Nb4W2RuCu [R-3m] by r²SCAN -> bulk modulus 224 GPa
Mg4La4N4SO3 [Cm], +4.5% biaxial strain in the (001) plane by PBEsol0 -> calculated band gap 2.2 eV
Ti6Ga2C [P4/mmm] by r²SCAN -> volume 15 Å³ per atom
Ga2AlB2As5 [Cm], (010) in-plane biaxial strain of -0.5% by TPSS -> calculated smallest direct gap 0.576 eV
Ti4Ag3 [I4/mmm] by r²SCAN -> energy of formation -0.1 eV per atom
ScNi6Bi [P4/mmm] by SevenNet-l3i5 (machine-learned potential) -> bulk modulus 147 GPa
C24H15BiF6O8S8 [P-1] by r²SCAN+D3(BJ) -> lowest optical phonon at the zone centre (negative if imaginary) -1015 cm⁻¹
CH3N3O2S [P-1] by r²SCAN+rVV10 -> mean electron mass 4.56 electron masses
W2Co3PtNi2 [Pmm2], uniaxially strained by -1.5% along [001] by N12 -> volume 12 Å³ per atom
LiMgLa2Ru2Si4 [C222], +3% biaxial strain in the (001) plane, other dimensions held by vdW-DF2 -> density of states within about 0.2 eV of the Fermi level 0.881 states/eV per atom, energy relative to the unstrained cell 18.21 meV/atom, mean in-plane stress, positive in tension 4.481 GPa
β-HgS by MS1 -> energy of formation -0.1 eV per atom [experiment: formation enthalpy = -54.26 kJ/mol, or -0.2812 eV/atom (black, 298 K)]
Na4HgP2 [R-3m], +0.75% uniaxial strain along [0001] by r²SCAN -> hole mass (harmonic mean over directions) 0.831 m_e, energy relative to the unstrained cell 0.204 meV/atom, uniaxial stress, positive in tension 0.384 GPa